Simulation summary

NaCdI3 [R-3], +1% biaxial strain in the (0001) plane by r2SCAN → me* 0.32 m_e
Cs3KAg2Sb2 [Pm] by PET-MAD-S 1.6+D3(BJ) (machine-learned potential) (remark: without LO-TO splitting) → highest optical phonon frequency at Γ 190 1/cm
FePtNi3 [Imm2], on the lattice of FeCoNi3 by PBEsol → near-Fermi-level density of states (DOS, window half-width ≈ 0.2 eV) 1.056 states/eV per atom, spin polarization near EF -53.34 %, largest atomic spin magnetic moment 2.573 μ_B
Mo2S2SeTe [P3m1], ε_biax = -3% in the (0001) plane by rev-vdW-DF2 → me* 0.49 m_e
Ga4Al3In3P4Sb6 [Cm] by HSE06 → theoretical band gap Eg 0.64 eV
Co2CrGaO6 [R3] by PET-OMat-S (machine-learned potential) → K0 198 GPa
BaNi2Ge2O8 [P-3] by PBE+U → atomic volume 16.6 A^3/atom
Sc2Al2B3N7 [Imm2] by PBEsol → me* 0.51 m_e
Ba3Ni2O6 [I4/mmm] by MACE-MPA-0 (machine-learned potential) → modulus of rigidity (Hill average) 42.71 GPa, Hill-averaged Young's modulus 110.0 GPa, stiffness matrix element C11 129.8 GPa, stiffness matrix element C12 70.47 GPa, stiffness matrix element C13 54.30 GPa, stiffness matrix element C33 158.8 GPa
Ru2RhNiAl4 [P4mm] by PBEsol → atomic volume 12.8 A^3/atom
MgTa2O6 [P42/mnm], -4.5% biaxial strain in the (001) plane by LDA → hole effective mass mh* harmonically averaged over directions 1.736 m_e
GdCuSTe [R-3m] by r2SCAN → hole effective mass mh* harmonically averaged over directions 0.472 m_e, largest atomic spin magnetic moment 6.762 μ_B